DFT results

With DD-r2SCAN, we obtain for a Ni dopant on a Ti site (Ni(Ti)) in anatase (TiO2) (net spin 1 μB at charge +1 and 0 μB at charge 0) (remark: the same atoms are lower as another defect; a lower electronic state was found; such values missed their lab check) an accepting-mode phonon energy ħΩ for charge state +1, along the +1/0 configuration coordinate of 34 meV, an E(q = 0, R_eq of q = +1) − E(q = 0, R_eq of q = 0) of 1.38 eV, a Huang–Rhys factor on the q = 0 potential energy surface, starting from the q = +1 structure of 27, an accepting-mode phonon energy ħΩ for charge state 0, along the +1/0 configuration coordinate of 46 meV and a spectral width of the emission at T = 0 K (e⁻ capture, initial q = +1) of 0.57 eV.